First-principles data

When InSiTe3 (P-31m, trigonal) is calculated with r2SCAN+D3(BJ), the a-axis lattice constant is 7.074 Å and the cell length c is 7.213 Å.

When AsAuO4 (I-4, tetragonal) is calculated with HSE06, the a-axis lattice constant is 6.039 Å, the cell length c is 4.559 Å, the theoretical density is 6.709 g/cc, the mean nearest-neighbor separation is 1.743 Å and the shortest interatomic distance d_min is 1.696 Å.

We ran HSE06 on FH2K3 (Immm, orthorhombic) and found that its a-axis lattice constant is 3.922 Å, its b is 5.544 Å, its cell length c is 11.80 Å, its theoretical density is 1.790 g/cc, its mean nearest-neighbor separation is 2.744 Å and its average nearest-neighbor distance around K (CN = 6) is 2.776 Å.

When CN5Nb4Ta2 (C2/m, monoclinic) is calculated with r2SCAN, the a-axis lattice constant is 12.23 Å, the b is 2.987 Å and the cell length c is 7.584 Å.

We ran r2SCAN on AlBiCdTe (Cm, monoclinic) and found that its a-axis lattice constant is 7.875 Å, its b is 4.546 Å, its cell length c is 7.948 Å, its theoretical density is 5.886 g/cc, its mean nearest-neighbor separation is 2.735 Å and its average nearest-neighbor distance around Al (CN = 4) is 2.739 Å.

We ran r2SCAN on Au5CaLa4 (P4/mmm, tetragonal) and found that its a-axis lattice constant is 3.744 Å, its cell length c is 18.77 Å, its theoretical density is 9.977 g/cc, its mean nearest-neighbor separation is 3.234 Å and its shortest interatomic distance d_min is 3.213 Å.

When a N_C center (site 6 of 7) in C7Hf2Nb2Ta3 (I4mm, tetragonal) (dopant: N, 2.86%) is calculated with r2SCAN, the a-axis lattice constant is 3.190 Å, the cell length c is 31.61 Å, the ⟨d_NN⟩ (dopant site, 6-fold coordination) is 2.283 Å and the per-atom volume change ΔV/V_0 is -0.102 %.

We ran r2SCAN on Ba2In4SnZn3 (P-4m2, tetragonal) and found that its a-axis lattice constant is 4.779 Å and its cell length c is 11.71 Å.

When a Cu_Mg center in ordered Mg0.5Cd0.5S (P-4m2, tetragonal) (1-in-8 replacement) is calculated with HSE06, the a-axis lattice constant is 4.104 Å, the cell length c is 5.636 Å, the ⟨d_NN⟩ (dopant site, 4-fold coordination) is 2.338 Å and the per-atom volume change ΔV/V_0 is -1.290 %.

When a Ti_V center in A15 PdV3 (1-in-24 replacement) is calculated with r2SCAN, the a-axis lattice constant is 4.791 Å, the ⟨d_NN⟩ (dopant site, 14-fold coordination) is 2.809 Å and the per-atom volume change ΔV/V_0 is 0.634 %.

We ran r2SCAN on As2NiSr (C2/c, monoclinic) and found that its a-axis lattice constant is 4.408 Å, its b is 16.34 Å and its cell length c is 4.439 Å.

We ran r2SCAN on a Zr_W center in P2TiW (P-3m1, trigonal) (1-in-9 replacement) and found that its a-axis lattice constant is 3.277 Å, its cell length c is 6.463 Å, its ⟨d_NN⟩ (dopant site, 6-fold coordination) is 2.555 Å and its per-atom volume change ΔV/V_0 is 2.051 %.